Calculated properties

We ran PBEsol on TiAu2 (I4/mmm) and found that its density of states within about 0.4 eV of the Fermi level is 0.642 states/eV per atom, its spin polarisation near the Fermi level is 21.27 % and its largest spin moment on one atom is 0.227 μB.
When W substituting for Nb in NbMoB4 (P6/mmm) (1 in 4) is calculated with vdW-DF-C09, the density of states within about 0.4 eV of the Fermi level is 0.411 states/eV per atom.
We ran PBEsol on a Ba-for-La substitution (Ba_La) in LaPt5 (P6/mmm) (dopant: Ba, 25%) and found that its density of states within about 0.4 eV of the Fermi level is 0.655 states/eV per atom.
When a Fe-for-Re substitution (Fe_Re) in BaO3Re (R-3m) ((111) biaxial strain ε_∥ = +1.5% (ordered-cell indexing), 25% Fe) is calculated with vdW-DF-cx (remark: doubtful), the density of states within about 0.4 eV of the Fermi level is 0.641 states/eV per atom.
When a Cd-for-Pb substitution (Cd_Pb) in PbPd6Zn (P4/mmm) (1 in every 4 substituted) is calculated with r2SCAN, the density of states within about 0.4 eV of the Fermi level is 0.791 states/eV per atom.
When neutral antisite Re on the Ti sublattice (Re_Ti) (next to 12 Re and 4 Ti) in Re24Ti5 (I-43m) (supercell size: 29 atoms) is calculated with PBEsol, the density of states within about 0.4 eV of the Fermi level is 0.872 states/eV per atom.
When C substituting for N in ZrN (P-3m1) (1 in 18) is calculated with PBEsol, the density of states within about 0.4 eV of the Fermi level is 0.337 states/eV per atom.
When an O-for-N substitution (O_N) in CNNbTa (P3m1) (dopant: O, 11.1%) is calculated with r2SCAN, the density of states within about 0.4 eV of the Fermi level is 0.464 states/eV per atom.
When a neutral missing Ni atom (v_Ni) in nickeline (nickel monoarsenide) (P63/mmc) (supercell size: 32 atoms) is calculated with PBEsol, the density of states within about 0.4 eV of the Fermi level is 0.561 states/eV per atom.
We ran PBE on C5NNb3Ta3 (Pm) (remark: doubtful: the cells may differ in a second way, such as a distortion that only some of them made, so their differences needn't come from the stated change) and found that its density of states within about 0.4 eV of the Fermi level is 0.405 states/eV per atom and its energy of mixing from TaNbN2 and TaNbC2 in the Pm structure is -15.31 meV/atom.
We ran PBEsol on neutral antisite Se on the Ni sublattice (Se_Ni) in NiSbSe (P213) (supercell size: 24 atoms) and found that its density of states within about 0.4 eV of the Fermi level is 0.443 states/eV per atom.
When In substituting for Ta in TaMoS3Se (P3m1) (1 in 4) is calculated with PBE+D3(BJ), the density of states within about 0.4 eV of the Fermi level is 0.243 states/eV per atom.